r²SCAN predicts that SrPtPuO6 (P-31c) has an effective mass of electrons of 26.00 m₀. r²SCAN+rVV10 gives CaAg4Cl6 (Cm, No. 8) an effective mass of electrons of 0.37 m₀. When ZnO (P63mc) is measured, the electron mass is 0.24 m_e (298 K). r²SCAN predicts that ZnO (P3m1, No. 156) has an effective mass of electrons of 0.20 m₀. r²SCAN+U predicts that V(SO4)2 (P1, No. 1) has an effective mass of electrons of 16.00 m₀. r²SCAN+rVV10 predicts that C10H5BrF6O3S (P-1, No. 2) has an effective mass of electrons of 9.90 m₀. r²SCAN+rVV10 predicts that C6H8N2O4S (P2_1/m, No. 11) has an effective mass of electrons of 4.00 m₀. r²SCAN+rVV10 gives K2HgNpS4 (P2/m, No. 10) an effective mass of electrons of 7.80 m₀. r²SCAN gives SrHfSi3O9 (P-6c2, No. 188) an effective mass of electrons of 0.54 m₀. r²SCAN+U gives FeIn2AlO6 (R3, No. 146) an effective mass of electrons of 12.00 m₀. r²SCAN gives TbDyCu2O2Se2 (P4mm, No. 99) an effective mass of electrons of 0.28 m₀. r²SCAN predicts that Sr2LaBiO6 (R-3) has an effective mass of electrons of 0.74 m₀. r²SCAN predicts that Hf2N2S (Immm, No. 71) has an effective mass of electrons of 0.57 m₀. r²SCAN gives Sc7Cl12 (R3) an effective mass of electrons of 8.90 m₀. r²SCAN+U+rVV10 predicts that CsAgFe2Br8 (P-3, No. 147) has an effective mass of electrons of 18.00 m₀. r²SCAN gives LaGdZr2O7 (Imma, No. 74) an effective mass of electrons of 1.00 m₀. r²SCAN+rVV10 predicts that CsKGeTeS2 (C2/m, No. 12) has an effective mass of electrons of 1.20 m₀. r²SCAN+rVV10 predicts that K4Na2AsP (P-6m2, No. 187) has an effective mass of electrons of 0.18 m₀. r²SCAN+rVV10 gives Rb2SmErS4 (P2/m) an effective mass of electrons of 0.56 m₀. r²SCAN+rVV10 predicts that Rb2LaNpTe4 (P2/m) has an effective mass of electrons of 0.64 m₀. r²SCAN predicts that Li2Nb4O11 (C2/c) has an effective mass of electrons of 1.40 m₀. r²SCAN predicts that Sr4Zn3F14 (P-62m, No. 189) has an effective mass of electrons of 0.58 m₀. r²SCAN gives NaCaPaO4 (Imma) an effective mass of electrons of 9.10 m₀. r²SCAN+rVV10 gives Tl3IBr2 (Immm, No. 71) an effective mass of electrons of 0.33 m₀. r²SCAN predicts that EuYSi4N7 (P6_3mc, No. 186) has an effective mass of electrons of 0.51 m₀. r²SCAN gives ZnInGaSe2S2 (P1) an effective mass of electrons of 0.21 m₀. r²SCAN+rVV10 predicts that Na3Sm2TmSe6 (C2/m) has an effective mass of electrons of 0.50 m₀. r²SCAN+rVV10 predicts that CsCdPuS3 (Cmcm, No. 63) has an effective mass of electrons of 4.10 m₀. r²SCAN+rVV10 predicts that K2YNpTe4 (P2/m, No. 10) has an effective mass of electrons of 0.58 m₀. r²SCAN gives KRaYB6O12 (R3) an effective mass of electrons of 0.54 m₀. r²SCAN+U+rVV10 predicts that CrBr2F2 (Cmmm, No. 65) has an effective mass of electrons of 0.11 m₀. r²SCAN predicts that MgTe2O5 (Pbcn, No. 60) has an effective mass of electrons of 1.10 m₀. r²SCAN predicts that K3YIr2O9 (P6_3/mmc, No. 194) has an effective mass of electrons of 2.20 m₀.